{"formula": "model native oxide of copper, Cu₂O(100) with 5.6 bridging OH per nm², holding the surface product of O-H* + MoO₂Br₂ → O-MoO₂Br* + HBr", "case": "reaction MoO2Br* + H2 → MoHO2* + HBr, 1.43 nm² periodic slab model", "xc": "HSE06-D3(BJ)//r²SCAN+rVV10", "remark": "not checked against measurements", "activation barrier (from the adsorbed state) [eV]": 1.49, "transition-state energy (relative to the separated reactants) [eV]": 1.43, "reaction energy (from the separated reactants to the adsorbed products) [eV]": 1.03, "reaction energy (from the separated reactants to the separated products) [eV]": 1.40, "desorption energy of the gaseous product [eV]": 0.38}
{"formula": "m-ZrO₂(1̄11), hydroxylated with 4.5 μ2-OH per nm², bearing the product of O-H* + MoOCl₄ → O-MoOCl₃* + HCl", "case": "reaction MoOCl3* + H2 → MoHCl3(OH)*, 1.33 nm² periodic slab model", "xc": "rev-vdW-DF2//r²SCAN+rVV10", "remark": "not checked against measurements", "activation barrier (from the adsorbed state) [eV]": 1.98, "transition-state energy (relative to the separated reactants) [eV]": 1.83, "reaction energy (from the separated reactants to the adsorbed products) [eV]": 0.75}
{"formula": "bare Pnma-NiSi(010) (b < a, c)", "case": "reaction RuCp2 → Ru(C5H5)* + C5H5* (RuCp2 = bis(cyclopentadienyl)ruthenium), 1.13 nm² periodic slab model", "xc": "optB88-vdW//r²SCAN+rVV10", "remark": "r2SCAN+rVV10 missed its lab check on barriers; a higher saddle may lie on the way; a structure isn't fully relaxed; crowded by its periodic images; the adsorbed molecule has a nearly broken bond; the path was followed in a higher electronic state; the slab has a lower form", "activation barrier (from the adsorbed state) [eV]": 1.40}
{"formula": "bare (100) face of TiN", "case": "reaction [C4H11Si]* + Ru(tmm)(CO)3 → [C4H11Si]Ru(tmm)(CO)2* + CO (Ru(tmm)(CO)3 = tricarbonyl(trimethylenemethane)ruthenium) at a full inhibitor layer of butylsilane (bound by SiH3(nBu) → SiC4H11* + ½ H2; 5.6 per nm²), 1.78 nm² periodic slab model", "xc": "rev-vdW-DF2//r²SCAN+rVV10", "remark": "not checked against measurements; from a constrained structure, not a true saddle; its electronic state is in doubt; other bonds change too", "activation barrier (from the adsorbed state) [eV]": 6.96}
{"formula": "amorphous HfO2 with 6.7 OH per nm², carrying the product of Mo(cht)(CO)3 → Mo(cht)(CO)2* + CO", "case": "reaction Mo(cht)(CO)2* + H2 → MoH(cht)(CO)2* + H* (with that H on an atom that held the fragment, with further changes of bonds), 1.19 nm² cell", "xc": "optB88-vdW//r²SCAN+rVV10", "remark": "not checked against measurements; one patch of a glass that a learned potential made; other bonds change too; the precursor's own reaction is doubtful; the reference surface relaxed to a lower form; the saddle may be that of another motion; the surface rearranged as it relaxed", "activation barrier (from the adsorbed state) [eV]": 0.89, "transition-state energy (relative to the separated reactants) [eV]": 0.76}
{"formula": "bare TiSi₂(001) in the C54 phase", "case": "reaction C6H9* + H2O → hexyne + OH* at a full inhibitor layer of 3-hexyne (bound by hexyne → C6H9* + H*; 2.6 per nm²), 1.57 nm² periodic slab model", "xc": "r²SCAN+rVV10", "remark": "this method missed its lab check on layers' densities and losses; the slab has a lower form", "activation barrier (from the adsorbed state) [eV]": 0.31, "transition-state energy (relative to the separated reactants) [eV]": -0.05, "largest barrier from a minimum on the path itself [eV]": 0.91, "reaction energy (from the separated reactants to the adsorbed products) [eV]": -0.63, "reaction energy (from the separated reactants to the separated products) [eV]": 1.00, "reaction energy (from the separated reactants to the separated products, with the surface annealed) [eV]": 0.71}
{"formula": "Si(100)-(2×1), with one NH2 and one H on each dimer, and every NH2 on the same side of the row", "case": "reaction Si-H* + Ru(tmm)(CO)3 → Si-Ru(CO)3(tmm·H)* (Ru(tmm)(CO)3 = tricarbonyl(trimethylenemethane)ruthenium), 1.18 nm² cell", "xc": "ωB97M-V//r²SCAN+rVV10", "remark": "r2SCAN+rVV10 missed its lab check on barriers; from a constrained structure, not a true saddle", "activation barrier (from the adsorbed state) [eV]": 2.17, "transition-state energy (relative to the separated reactants) [eV]": 1.63}
{"formula": "amorphous Al₂O₃ surface with an OH density of 7.2 nm⁻²", "case": "reaction [C6H5N]H* + MoO2(acac)2 → [C6H5N]MoO2(acac)* + Hacac (MoO2(acac)2 = bis(acetylacetonato)dioxomolybdenum) at a full inhibitor layer of aniline (bound by aniline + OH* → C6H6N* + H2O; 4.5 per nm²), less one molecule per cell,, 1.11 nm² periodic slab model", "xc": "HSE06-D3(BJ)//r²SCAN+rVV10", "remark": "not checked against measurements; crowded by its periodic images; one patch of a glass that a learned potential made; the slab has a lower form", "activation barrier (from the adsorbed state) [eV]": 1.84}
{"formula": "bare TaN(100), cubic phase, distorted", "case": "reaction C2H3O2* + H2 → AcOH + H* at a full inhibitor layer of acetic acid (bound by AcOH → C2H3O2* + ½ H2; 5.2 per nm²), 1.54 nm² periodic slab model", "xc": "RPBE//r²SCAN+rVV10", "remark": "r2SCAN+rVV10 missed its lab check on layers' densities and losses; a structure isn't fully relaxed; the ideal slab's distortion is peculiar to this cell; the top comes before the co-reactant splits", "activation barrier (from the adsorbed state) [eV]": 1.15, "transition-state energy (relative to the separated reactants) [eV]": 1.35}
{"formula": "Si₀.₅Ge₀.₅(100)-(2×1) with the dangling bond of each dimer atom saturated by one H", "case": "reaction Ge-H* + Si3H8 → Ge-SiH3* + SiH3(SiH3), 1.22 nm² periodic slab model", "xc": "r²SCAN+rVV10", "remark": "this method missed its lab check on barriers; one random arrangement of the alloy", "activation barrier (from the adsorbed state) [eV]": 2.12, "transition-state energy (relative to the separated reactants) [eV]": 1.67}
{"formula": "Mo native oxide, modeled as a-MoO₃ with 4.1 OH/nm²", "case": "reaction [C2H5O]* + HfCl4 → Cl* + [C2H5O]HfCl3 at a full inhibitor layer of ethanol (bound by EtOH + OH* → C2H5O* + H2O; 3.4 per nm²), 1.46 nm² periodic slab model", "xc": "ωB97M-V//r²SCAN+rVV10", "remark": "not checked against measurements; from a constrained structure, not a true saddle; its electronic state is in doubt; one patch of a glass that a learned potential made", "activation barrier (from the adsorbed state) [eV]": 0.87}
{"formula": "bare Co(0001)", "case": "reaction MoCl5 → MoCl4* + Cl* at a full inhibitor layer of butylphosphonic acid (bound by BuPO3H2 → PC4H10O3* + ½ H2; 5.4 per nm²), 1.47 nm² cell", "xc": "rev-vdW-DF2//r²SCAN+rVV10", "remark": "not checked against measurements; a surface atom is drawn up, over an unknown barrier; from a constrained structure, not a true saddle; the adsorbed precursor is ionized, so this holds only at about one per cell; the true top may be higher", "activation barrier (from the adsorbed state) [eV]": 4.53}
{"formula": "clean W(110)", "case": "reaction C6H5* + H2 → C6H6 + H* at a full inhibitor layer of C6H6 (bound by C6H6 → C6H5* + ½ H2; 2.7 per nm²), 1.48 nm² periodic slab model", "xc": "r²SCAN+rVV10", "remark": "this method missed its lab check on layers' densities and losses; a lower path may exist; the saddle may be that of another motion", "activation barrier (from the adsorbed state) [eV]": 0.51, "transition-state energy (relative to the separated reactants) [eV]": 0.43, "largest barrier from a minimum on the path itself [eV]": 1.08}
{"formula": "clean Cu(111)", "case": "reaction Ru(acac)3 → C15H20O6Ru* + H* (by C-H scission; Ru(acac)3 = tris(acetylacetonato)ruthenium), 1.48 nm² periodic slab model", "xc": "optB88-vdW//r²SCAN+rVV10", "remark": "r2SCAN+rVV10 missed its lab check on barriers; a lower, reacted state exists", "activation barrier (from the adsorbed state) [eV]": 0.93}
{"formula": "bare (100) face of TiC", "case": "reaction Ru(dmbd)(CO)3 → Ru(dmbd)(CO)2* + CO* (Ru(dmbd)(CO)3 = tricarbonyl(2,3-dimethylbutadiene)ruthenium), 1.21 nm² periodic slab model", "xc": "RPBE//r²SCAN+rVV10", "remark": "r2SCAN+rVV10 missed its lab check on barriers", "activation barrier (from the adsorbed state) [eV]": 0.88, "transition-state energy (relative to the separated reactants) [eV]": 1.43}
{"formula": "NH₂-terminated α-cristobalite SiO₂(101) (4.9 NH₂/nm²)", "case": "reaction Mo(CO)6 → MoC6O6(NH2)* (in which the surface's Si-N bond parts, with what it took from the surface in brackets), 1.63 nm² periodic slab model", "xc": "r²SCAN+rVV10", "remark": "this method missed its lab check on barriers; the slab has a lower form; the surface is metastable, as it has a lower form", "activation barrier (from the adsorbed state) [eV]": 1.52, "transition-state energy (relative to the separated reactants) [eV]": 1.00}
{"formula": "amorphous WO3 with 4.1 OH per nm² (a model of tungsten's native oxide), carrying the product of O-H* + Mo(NtBu)2(NMe2)2 → O-Mo(NtBu)2(NMe2)* + HNMe2", "case": "reaction Mo(NtBu)2(NMe2)* + H2 → MoH(NtBu)(NHtBu)(NMe2)*, 1.46 nm² periodic slab model", "xc": "optB88-vdW//r²SCAN+rVV10", "remark": "not checked against measurements; one patch of a glass that a learned potential made; the precursor's own reaction is doubtful", "activation barrier (from the adsorbed state) [eV]": 1.68, "transition-state energy (relative to the separated reactants) [eV]": 1.55, "reaction energy (from the separated reactants to the adsorbed products) [eV]": -0.09}
{"formula": "β-Si3N4(0001) with 6.0 Cl and 6.0 NH per nm²", "case": "reaction N-H* + HfCp(NMe2)3 → N-Hf(C5H5)(NMe2)2* + HNMe2 (HfCp(NMe2)3 = (cyclopentadienyl)tris(dimethylamido)hafnium), 1.50 nm² cell", "xc": "HSE06-D3(BJ)//r²SCAN+rVV10", "remark": "r2SCAN+rVV10 missed its lab check on barriers; a higher saddle may lie on the way; an unconfirmed saddle", "activation barrier (from the adsorbed state) [eV]": 3.39, "transition-state energy (relative to the separated reactants) [eV]": 2.68}
{"formula": "clean Mo(110)", "case": "reaction C3H4F3S* → C3H4F3* + S* at a full inhibitor layer of CF3C2H4SH (bound by CF3C2H4SH → C3H4SF3* + ½ H2; 5.9 per nm²), 1.54 nm² periodic slab model", "xc": "optB88-vdW//r²SCAN+rVV10", "remark": "r2SCAN+rVV10 missed its lab check on layers' densities and losses; the top and products are at different molecules of the layer", "activation barrier [eV]": 0.58}
{"formula": "4H-SiC(0001), with one OH on each top Si atom", "case": "reaction O-H* + Hf(OtBu)4 → O-Hf(OtBu)3* + tBuOH (Hf(OtBu)4 = tetrakis(tert-butoxo)hafnium), 1.80 nm² cell", "xc": "r²SCAN+rVV10", "remark": "this method missed its lab check on barriers; on the hexagonally stacked one of this polytype's two terraces", "activation barrier (from the adsorbed state) [eV]": 0.51, "transition-state energy (relative to the separated reactants) [eV]": -0.37}
{"formula": "bare Ru(10-10)", "case": "reaction MoOCl4 → MoCl4* + O*, 0.92 nm² cell", "xc": "rev-vdW-DF2//r²SCAN+rVV10", "remark": "r2SCAN+rVV10 missed its lab check on barriers; a bond of the adsorbed molecule is much longer than in the gas; a higher saddle may lie on the way; its electronic state is in doubt; r2SCAN+rVV10's magnetism here may be an artefact", "activation barrier (from the adsorbed state) [eV]": 0.53}
{"formula": "ZnO(0001) (wurtzite, hydroxylated, bridging OH 5.6/nm²)", "case": "reaction O-H* + Hf(NEtMe)4 → O-Hf(NEtMe)3* + HNEtMe (Hf(NEtMe)4 = tetrakis(ethylmethylamido)hafnium), 1.08 nm² periodic slab model", "xc": "rev-vdW-DF2//r²SCAN+rVV10", "remark": "r2SCAN+rVV10 missed its lab check on barriers; crowded by its periodic images; includes a rearrangement of the surface; other bonds change too; the polar slab has an unscreened field", "activation barrier (from the adsorbed state) [eV]": 0.54}
{"formula": "clean Rh(111)", "case": "reaction Ru(EtCp)2 → Ru(EtCp)* + EtCp* (Ru(EtCp)2 = bis(ethylcyclopentadienyl)ruthenium) at a full inhibitor layer of (dimethylamino)trimethylsilane (bound by SiMe3(NMe2) → SiC5H14N* + ½ H2; 2.0 per nm²), less one molecule per cell,, 0.99 nm² periodic slab model", "xc": "optB88-vdW//r²SCAN+rVV10", "remark": "not checked against measurements; crowded by its periodic images; from a constrained structure, not a true saddle; its electronic state is in doubt; r2SCAN+rVV10's magnetism here may be an artefact", "activation barrier (from the adsorbed state) [eV]": 1.31}
{"formula": "Ge(100)-(2×1) with two H per dimer, one on each dimer atom", "case": "reaction Ge-H* + aniline → Ge-NHPh* + H2, 1.28 nm² periodic slab model", "xc": "rev-vdW-DF2//r²SCAN+rVV10", "remark": "r2SCAN+rVV10 missed its lab check on barriers; a lower path may exist", "activation barrier (from the adsorbed state) [eV]": 1.93, "transition-state energy (relative to the separated reactants) [eV]": 1.57}
{"formula": "clean Pt(111)", "case": "reaction C4H10O3P* + H2O → BuPO3H2 + OH* at a full inhibitor layer of butylphosphonic acid (bound by BuPO3H2 → PC4H10O3* + ½ H2; 4.8 per nm²), 1.67 nm² periodic slab model", "xc": "r²SCAN+rVV10", "remark": "this method missed its lab check on layers' densities and losses; a higher saddle may lie on the way", "activation barrier (from the adsorbed state) [eV]": 1.52, "transition-state energy (relative to the separated reactants) [eV]": 1.12}
{"formula": "native cobalt oxide, modelled as wurtzite CoO(0001) with 5.7 bridging OH/nm²", "case": "reaction O-H* + Ru(cymene)(chd) → O-Ru(chd)(cymene·H)* (Ru(cymene)(chd) = (1,3-cyclohexadiene)(p-cymene)ruthenium), 1.40 nm² periodic slab model", "xc": "rev-vdW-DF2//r²SCAN+rVV10", "remark": "r2SCAN+rVV10 missed its lab check on barriers; a lower path may exist; this method nearly closes the oxide's gap", "activation barrier (from the adsorbed state) [eV]": 1.70, "transition-state energy (relative to the separated reactants) [eV]": 0.75}
{"formula": "amorphous TiO2 with 4.1 OH per nm², carrying the product of O-H* + MoO2(acac)2 → O-MoO2(acac)* + Hacac", "case": "reaction MoO2(acac)* + H2 → MoHO2* + Hacac, 1.46 nm² cell", "xc": "ωB97M-V//r²SCAN+rVV10", "remark": "not checked against measurements; a higher saddle may lie on the way; one patch of a glass that a learned potential made; the precursor's own reaction is doubtful", "activation barrier (from the adsorbed state) [eV]": 1.75, "transition-state energy (relative to the separated reactants) [eV]": 1.61}